First-principles data

- L10 NiPt [P4/mmm], (110) surface, 9.5 Å film: WC workfunction 5.43 eV